Computed values

* Ta5W2 [I4/mmm]: PET-OMat-S (machine-learned potential) K_0 210 GPa
* CoGeF4 [C2/c], at 3 GPa: DFT-PBEsol (remark: doubtful) m_e* 6.83 m0
* GaPt2Sc [P4/mmm]: vdW-DF-cx formation energy from the elements -1.0 eV/atom
* CuPdTi2Hf2 [Cmmm]: DFT-r2SCAN largest Cu–ligand distance in the first coordination shell 3.056 angstrom
* Ni12PdFe3 [P4/mmm], [001], [110] shear strain component = +3%: DFT-PBEsol average DOS within approximately ±0.4 eV of the Fermi level 0.998 states/eV per atom, DOS spin polarization near E_F -53.42 %, largest on-site spin moment 2.833 Bohr magnetons, strain energy 4.367 meV/atom, tangential stress 4.273 GPa
* Cu2AlYO2Se2 [P4mm]: DFT-PBEsol volume per atom 15 Å³ per atom
* Co3MoSiGe3 [P1], pressurized to 2.5 GPa: PET-OMat-S (machine-learned potential) volume per atom 13 Å³ per atom
* Cu2SrBa3O6 [C2]: DFT-r2SCAN volume per atom 16 Å³ per atom
* Cd2ZnFe3 [P4/mmm]: DFT (LDA) net magnetization 1.2 μ_B/atom
* Co3Hf2Si [P63/mmc]: DFT-r2SCAN volume per atom 13 Å³ per atom
* Co6FePt [Cmmm]: HSE03 average DOS within approximately ±0.2 eV of the Fermi level 0.313 states/eV per atom, DOS spin polarization near E_F -34.89 %, largest on-site spin moment 3.372 Bohr magnetons
* CS14 [R-3m], pressurized to 1.5 GPa: PET-OMat-S+D3(BJ) (machine-learned potential) (remark: without LO-TO splitting) highest-frequency Γ mode without LO–TO splitting 1517 1/cm
* WV2S4Te2 [P3m1]: r2SCAN+D3(BJ) (remark: doubtful: it includes the strain energy of another functional's geometry) formation energy from the elements -0.7 eV/atom
* Sn2ZrS4Se2 [C2/m]: PET-OMAD-S (machine-learned potential) (remark: doubtful: it includes the strain energy of another functional's geometry) formation energy from the elements -0.7 eV/atom
* zinc titanium nitride [I-42d]: DFT-HSE06 computed VBM–CBM gap 2.7 eV
* Mn6Al2O [P-3m1]: DFT-HSE06 net magnetization 2.6 μ_B/atom
* Sn2Pd9Hf [P4/mmm]: DFT (LDA) volume per atom 15 Å³ per atom
* weberite-type NbLa3O7 [Pnma]: GW (G0W0 from r2SCAN) computed VBM–CBM gap 4.8 eV; vs lab value: NbLa3O7 (phase not stated): band gap = 3.9 eV (powder)
* AlAg3B8 [P6/mmm]: DFT-r2SCAN formation energy from the elements 0.3 eV/atom
* CsKIn2F6 [R3], +2.4% biaxial strain in the (10-10) plane, other dimensions held: DFT-r2SCAN (remark: doubtful) m_e* 0.91 m0
* MnMg4STe4 [I-4]: DFT-r2SCAN net magnetization 0.5 μ_B/atom
* Ni12Pt3Mn [P4/mmm]: r2SCAN+rVV10 average DOS within approximately ±0.4 eV of the Fermi level 0.983 states/eV per atom, DOS spin polarization near E_F -65.15 %, largest on-site spin moment 3.670 Bohr magnetons
* Cs2NaZnF6 [Fm-3m]: DFT-r2SCAN cell parameter a 8.700 angstrom, mass density 4.722 g/cc, mean nearest-neighbor separation 2.232 angstrom, minimum first-shell distance around F 1.967 angstrom, largest F–ligand distance in the first coordination shell 1.967 angstrom
* ScAuAl [P-62c], -1.6% biaxial strain in the (10-10) plane: SG4 average DOS within approximately ±0.4 eV of the Fermi level 0.426 states/eV per atom, average in-plane stress (σ_xx + σ_yy)/2 (tensile > 0) -2.955 GPa